Computed values

Q: What does RPBE//rev-vdW-DF2 give for the reaction Mo(CH2CHCH2)Cp(CO)2* → Mo(CH2CHCH)Cp(CO)2* + H* on Mo(110) precovered with 1.1 (Cp) per nm² (1.75 nm² cell)?
A: The energy of the activated complex relative to the reactant in the gas phase is -1.51 eV and the ΔΔE_TS (covered − clean, each vs. gas phase) is -0.04 eV.

Task: estimate the optB88-vdW//rev-vdW-DF2 result for the reaction Ru(tmm)(CO)3* → Ru(CO)3* + tmm* on Ru(0001) precovered with 3.8 NH per nm² (1.59 nm² cell, tmm: trimethylenemethane) (remark: the same calculation in rev-vdW-DF2 missed its lab check on clean surfaces' barriers; the barrier may be too high, as the path starts above the reactants' lowest state; DFT didn't follow the whole path).
Answer: energy of the activated complex relative to the reactant in the gas phase -1.84 eV